First-principles data

LaMnZn$_{2}$ (P4/mmm, no. 123) (lattice parameters set to LaMnAu$_{2}$ values) was studied in LDA (VWN), where its magnetic moment per atom equals 0.84 μB/atom.
Within GGA-PBE, C15 ZrFe$_{2}$ (ε_[110] = -2.25%, uniaxial) is found to have a magnetic moment per atom of 0.96 μB/atom. As measured, unstrained ZrFe2 (cubic Laves, Fd-3m) has a saturation moment per atom of 1.04 μB (polycrystal, 4.2 K, saturation magnetization).